Simulation summary

Calculations on ZrO2 in the tetragonal P42/nmc structure with Ga replacing 6.25% of the cations, charge-balanced by vacancies on 1.56% of the O sites (polar-phase (001) in-plane lattice, ε∥ = +1%, this phase in its lowest-energy epitaxial orientation, single quasirandom Zr30Ga2O63 supercell) with DFT-PBEsol (remark: the same calculation in r2SCAN+rVV10 missed its lab check; the tetragonal cell is distorted, and is tetragonal only on average; functionals disagree widely) yield a tr(ε^S)/3 (static, relative) of 18.7, a zero-frequency out-of-plane permittivity, strain-clamped, with in-plane fourfold axis of 20.8, a smallest principal value of εr^S (static) of 15.3, an ε2^S (static, ε1^S ≤ ε2^S ≤ ε3^S, principal values) of 19.5 and a highest principal component of the static clamped-strain permittivity of 21.3.

With r2SCAN+rVV10, we obtain for the reaction Hf(NEtMe)4 → HfC12H32N4(H)* (in which the surface's O-H bond parts, with what it took from the surface in brackets; Hf(NEtMe)4 = tetrakis(ethylmethylamido)hafnium) at a full inhibitor layer of acetic acid (bound by AcOH + OH* → C2H3O2* + H2O; 6.7 per nm²), less one molecule per cell, on a-HfO2 with a surface OH coverage of 6.7 per nm² (1.19 nm² of surface per supercell) (remark: not checked against measurements; crowded by its periodic images; one patch of a glass that a learned potential made) an activation energy Ea referenced to the adsorbed state of 0.79 eV.

With DFT-r2SCAN, we obtain for a near-interface dangling-bond defect on a Si atom bonded to three O atoms, in SiO2 on (110) silicon (model 2) (3.5 Å into the a-SiO2 layer from interface 1, EF at EV(Si), reference: H2 molecules) (remark: one site in one model; not checked against measurements) an E^f (q = 0), H-passivated site as reference of 1.77 eV.

With DFT-r2SCAN, we obtain for N on O's site in amorphous In-Ga-Zn oxide (In:Ga:Zn = 3:2:1) (charge +1, as N bonded to an O, with O bonded to In at 2.15 Å, In at 2.16 Å, Ga at 2.28 Å, and N bonded to Ga at 1.89 Å, Ga at 1.95 Å, In at 2.38 Å) (remark: a learned potential made the glass) a bond length d(O-N) of 1.522 Å, a highest harmonic frequency from a partial Hessian of the defect atoms only of 825 1/cm, a Bader charge on that O atom of -0.90 e and a Bader charge on that N atom of -0.92 e.

Calculations on Sn at the Ge position (SnGe) in alpha-GeSe (Δμi = 0 for all elements, relative to the elemental phases) with r2SCAN+rVV10 with HSE06 band edges (remark: not checked against measurements) yield a formation energy (EF = Eg/2) of -0.48 eV and an energetically most favorable charge state, Fermi level halfway between VBM and CBM of 0.00 e.

With r2SCAN-D4//PBE0-D3(BJ), we obtain for the gas-phase reaction AlCl2(OtBu) → AlCl(OtBu) + Cl (remark: not checked against measurements) a bond dissociation enthalpy at 298 K of 481.1 kJ mol⁻¹.

With LAK ΔSCF on r2SCAN geometries, we obtain for the nearest metal to an H on metal at an O vacancy holding one H (charge -1; with two electrons trapped on metals) in amorphous In-Ga-Zn oxide (In:Ga:Zn = 3:1:1) (remark: not checked against measurements; a learned potential made the glass; most sites may ionize in a larger cell; most sites are probably less stable than at charge +1) a dispersion (1 s.d.) of zinc 2p core-level shifts among the 5 such sites occupied by zinc of 0.49 eV.

Calculations on the reaction Zr-O + H2O → Zr-OH + H-O of one molecule with one Zr-O bond in amorphous Zr2Al2O7 (at one 2.28 Å bond picked as typical, with the attacked Zr bonded to 8 O, and the leaving O to 2 Al and 2 Zr at angles of 99°, 102° and 135° to the bond) with r2SCAN+rVV10 (remark: barely checked against measurements; a learned potential made the glass; other bonds change too; probably about 0.2 eV too low, to judge by coupled cluster on molecules; the search is unsure in glasses with a metal; the highest of 2 saddles; the attacked bond doesn't fully break; a higher saddle may lie on the way) yield a transition-state energy relative to the gas-phase molecule and pristine glass of 2.08 eV and an Ea (from the molecule's lowest state next to the bond) of 0.27 eV.

Calculations on the Na interstitial (Na_i) in triclinic HfZrO4 [P-1, No. 2] (alloy with ordered site occupancies) with DFT-HSE06 (remark: a lower state may be missing; the carriers may be the host's own; a further charge may be stable; this method missed its lab check) yield a highest stable defect charge state of 1 e and a lowest charge state that is stable of 0.00 e.

With DFT-r2SCAN, we obtain for Al vacancy in Al2Ca [Fd-3m] a defect relaxation volume (192-site supercell) of -0.7 Å³ and a shortest vacancy–Al distance of 2.86 Å.

With rev-vdW-DF2, we obtain for the surface reaction chain-C6(ads) → CCCCC(ads) + C(ads) on Ru(10-15) (chain-C6: a chain of bare carbon atoms) (remark: this method missed its lab check) an Ea from the adsorbed reactant of 1.14 eV.

With transition-state theory on rev-vdW-DF2//r2SCAN+rVV10, we obtain for the reaction Hf(NMe2)4 → C8H23HfN4* + H* (by C-H scission; Hf(NMe2)4 = tetrakis(dimethylamido)hafnium) at a full inhibitor layer of butanoic acid (bound by nPrCOOH → C4H7O* + O* + ½ H2; 4.0 per nm²) on bare W(110) (1.48 nm² cell, gas at 10 Pa) (remark: not checked against measurements; a product has no bond to the surface, and might desorb; an unconfirmed saddle; with estimated vibrations) a log10 of the reverse rate constant in s⁻¹ at 250 °C of 10.7.

With r2SCAN+rVV10, we obtain for an antiparallel bilayer of ZrSe2 with its upper layer shifted 1/6 of the cell's long diagonal from AbC CbA stacking (at +4% biaxial strain, sites lettered from the bottom, anions in capitals, AbC AcB is at 1/3) (remark: not checked against measurements) a stacking energy ΔE_stack relative to the AbC AcB registry of 43.46 meV per unit cell, an interlayer distance between facing atomic planes of 3.475 Å and a change in electrostatic potential from the bottom vacuum to the top vacuum of 8.5 mV.

With r2SCAN+rVV10, we obtain for Al/W co-substituted Hf0.5Zr0.5O2 (monoclinic, P21/c) with cation fractions of 12.5% and 6.25%, respectively (unstressed, disorder represented by a single Hf13Zr13Al4W2O64 quasirandom cell) a monoclinic angle β of 98.6 degrees and an average volume per cation of 33.92 Å³.

Calculations on polar orthorhombic Hf0.5Zr0.5O2 (space group 29) with a cation-site Ce fraction of 6.25% (ε = +2% (biaxial), (001) film, Hf15Zr15Ce2O64 SQS supercell, uniform P reversal along the tetragonal-mediated path) with HSE06 on r2SCAN+rVV10 geometries (remark: the tetragonal structure is no minimum here, so the path may pass by others) yield a calculated band gap (at the transition state) of 4.10 eV.

Calculations on the reaction Ta(CH3)3Cl2* + AlH3* → Ta(CH3)3Cl* + AlH3Cl* on the Al-terminated Al3Ta(110) surface with rev-vdW-DF2 (remark: this method puts whole depositions too far uphill; an adsorbed state has a lower form, perhaps behind a barrier) yield a reaction energy E_rxn, non-interacting separate adsorbates of -1.77 eV.

With r2SCAN+rVV10, we obtain for a regular Si-O bond near the interface of HfO2/SiO2 on Si0.75Ge0.25(001) strained to Si (0.5 Å into the amorphous SiO2 from interface 1, the upper (001) face of Si0.75Ge0.25 against SiO2, total charge 0, reaction: Si-O + HF → Si-F + H-O) (remark: one path at one site in one model; not checked against measurements) a forward activation energy of 0.96 eV, a backward barrier of 0.79 eV and an energy of reaction (final minus initial state) of 0.17 eV.

Calculations on gaseous [ZnEtCl]2 with PBE0-D3(BJ) yield a dipole moment μ of 0.01 D, an energy of the highest occupied molecular orbital of -7.18 eV, a calculated energy difference between the LUMO and the HOMO of 6.41 eV, a zero-point energy (ZPE) of 347.0 kJ mol⁻¹, a standard molar entropy S°_m(298 K) of 503 J/(mol K) and a harmonic vibrational frequency of the most intense IR band of 3031 1/cm.

Calculations on an In vacancy defect neighboring an O vacancy defect (VIn–VO) in c-In2O3 (lowest-energy configuration for each charge state) with DD-r2SCAN (remark: not checked against measurements) yield a lowest principal value of the elastic dipole tensor for q = -1, EF = E_VBM (positive = expansive) of -0.5 eV, an elastic dipole tensor, middle principal component, q = -1, EF at VBM, positive if the defect expands the lattice of 6.5 eV and a largest principal value of the elastic dipole tensor in charge state -1 with the Fermi level at the VBM (positive for lattice expansion) of 7.6 eV.

Calculations on the reaction [In(C2H3N3)(H2O)5]³⁺ ⇌ [In(C2H3N3)(OH)(H2O)4]²⁺ + H⁺ in aqueous solution (ligand, in any protonation state: 1,2,4-triazole) with ωB97M-V/C-PCM//B3LYP-D4 with no outer waters and a literature proton hydration energy (remark: the same calculation in ωB97M-V/SMD missed its lab check) yield an acidity constant pK_a at 25 °C of -8.1.

With harmonic transition-state theory on RPBE//rev-vdW-DF2, we obtain for the reaction MoO2(CH3)I* + H* → MoO2I* + CH4* on the Mo(110) surface (remark: a bond is so stretched that an adsorbate may be little more than its pieces; the saddle is only one stage's, and another may be higher; DFT didn't follow the whole path) a log10 of the reverse rate coefficient in s⁻¹ per surface site at 300 °C, for unit coverages of the reacting species of 4.6.

With rev-vdW-DF2, we obtain for adsorbed H atom on B-precovered Rh(111), B precoverage 23.5 × 10¹⁴ cm⁻² (slab area 1.57 × 10⁻¹⁴ cm² per cell) (remark: the layer has a lower arrangement that the search missed; the search may have missed a lower arrangement of the layer) a d_min(H–B), adsorbate H to surface B of 1.20 Å.

Calculations on Nb/N co-doped CaTiO3 perovskite (1 Nb replacing Ti and 1 N replacing O per 8 f.u.) (lowest-energy configuration found, zero stress, space group P1, pseudocubic axes with a ≤ b ≤ c) with PBEsol on r2SCAN+rVV10 geometries (remark: not checked against measurements) yield an average niobium Born charge along a of 6.98 e, a site-averaged b-axis Born effective charge of niobium of 7.05 e, an avg. Nb Born effective charge (BEC, cc component) of 7.68 e, an average oxygen Born charge along a of -3.14 e, a site-averaged b-axis Born effective charge of oxygen of -3.13 e and an avg. O Born effective charge (BEC, cc component) of -2.97 e.

Calculations on the reaction Hf* + TMEDA(g) → Hf(TMEDA)* (TMEDA = tetramethylethylenediamine) at a top Hf atom (originally bonded to 6 F) on amorphous-phase HfF4 (periodic surface cell, 1.39 nm² in area) with rev-vdW-DF2//r2SCAN+rVV10 (remark: not checked against measurements; one site of one small amorphous model) yield a ligand-uptake reaction energy of -1.95 eV.

With LAK on r2SCAN geometries, we obtain for an In atom (bonded to 5 O; 3.27 Å from the defect) at interstitial H (charge -1; as H on metal; nearest metals In at 1.9 Å, Zn at 1.9 Å, Zn at 3.0 Å, In at 3.1 Å and In at 3.3 Å) in amorphous mixed oxide of indium, gallium and zinc in the atomic proportions 5:1:6 (remark: such values missed their lab check, which had only other elements; a learned potential made the glass; usually not the lowest form at this charge) a quadrupole coupling constant C_Q of ¹¹⁵In of -95 MHz.

Calculations on the reaction SiH3* → SiH2* + H* (decomposition of an adsorbed fragment; the group's H moves to a surface Si atom that is three or more bonds from its site, and its Si atom bonds to a surface Si atom that is two bonds from its site) at the two atoms of one dimer (Si-SiH3 and Si-H) on otherwise clean Si(001)-2×1 with its in-plane lattice constant strained by −3.0% (slab model with a 2.22 nm² lateral cell) with r2SCAN+rVV10 yield a zero-point energy difference between transition state and initial state of -0.07 eV.

With rev-vdW-DF2, we obtain for *SiHCl2 → *SiCl2 + *H on the Ni/Si-terminated NiSi(111) facet (remark: this method missed its lab check) an Ea from the adsorbed reactant of 0.32 eV.

Calculations on the gas-phase proton-transfer reaction IrF6 + N2H4 → Ir(NH2NH)F5 + HF with r2SCAN-D4 on a saddle from the learned potential OrbMol-v2 (remark: not checked against measurements; DFT didn't confirm this saddle; strong spin-orbit coupling is left out) yield a transition-state electronic energy relative to the separated reactants (doublet path, step 2 of 2) of -44.8 kJ/mol.

With r2SCAN-D4//ωB97X-D3(BJ), we obtain for the gas-phase dissociative ionization e⁻ + MoMeCl → MoMe⁺ + Cl + 2 e⁻ (remark: not checked against measurements) a thermochemical threshold at 0 K of 11.60 eV.

Calculations on the gas-phase reaction Mo(CO)5(SMe2) → Mo(CO)4(SMe2) + CO with ωB97M(2)//PBE0-D3(BJ) (remark: this method missed its lab check) yield a bond dissociation enthalpy at 298 K of 155.0 kJ mol⁻¹.

Calculations on P at the O position (PO) in orthorhombic Si2ON2 [Cmc21, No. 36] with r2SCAN with HSE06 band edges (remark: an unsure finite-size correction; the host's gap may be too narrow; this method missed its lab check) yield an E(2+/+) - E_VBM of 0.63 eV and an E_CBM - E(2+/+) of 5.99 eV.

With PBE0-D3(BJ) on r2SCAN+rVV10 geometries, we obtain for the reaction Si-F + HCl → Si-Cl + HF of one molecule with one Si-F bond in fluorinated silicate glass (SiOF) containing 7 at.% F (Si36F8O68 cell) (at one 1.58 Å bond selected for a low transition-state energy, attacked Si coordinated by F (1.58 Å) and three O (1.61, 1.61 and 1.61 Å), leaving F by 1 Si) (remark: the glass is a bond-switching model) a calculated supercell bandgap at the Γ point prior to insertion of the molecule of 8.45 eV, a calculated supercell band gap at Γ with the unreacted molecule nearby of 8.03 eV, a calculated Eg (Γ point, TS) of 8.24 eV and a calculated band gap Eg of the simulation cell (Γ point, product) of 8.35 eV.